Simulation summary

MoCl5-adsorbed hydroxylated wurtzite ZnO(0001) slab with 5.6 bridging OH/nm², coverage 0.92 per nm², reacted: split into MoCl4 (on O and Zn) and Cl (on Zn), 1 Mo-Cl bond opened | HSE06-D3//r²SCAN+rVV10 (remark: not checked against measurements; the slab has an unscreened polarization field; other products may be lower) | E_ads for reactive adsorption from the gas phase (negative if exothermic) -5.77 eV